DFT results

[r²SCAN on r²SCAN+rVV10 geometries] bare Ru(0001), surface Ru atom (bonded to 9 Ru, and to Cl of the adsorbate; level with the adsorbate-free surface's top heavy atom; one of 3 alike) beside reacted BCl3 (split into BCl2 (on Ru) and Cl (on Ru)), coverage 0.99 per nm² (remark: other products may be lower): Bader charge of Ru (ground state) = 0.08 e, Bader charge of Ru (with the core hole, counting its charge) = -0.20 e